According to r2SCAN, Si-site Cu at the commensurate tetragonal WSi2(110)/TiN(111) heterointerface, Ti-terminated on the TiN side (most stable site, one solute atom per 0.71 nm², matched at 4:9 surface cells, rotated by 0.2°, TiN strained by 1.2% and 0.4%) (remark: an idealized interface, with no sites tried inside the TiN) has a d_min(Cu-Si) at the Cu solute of 2.47 Å, a d_min(Cu-Ti) at the Cu solute of 2.63 Å, a d_min(Cu-W) at the Cu solute of 2.67 Å, an atoms-in-molecules (AIM) charge of the Cu solute atom of -0.42 e, a Hirshfeld magnetic moment on the Cu solute atom of 0.00 μB and a Voronoi polyhedral volume of the Cu solute atom of 14.1 Å³.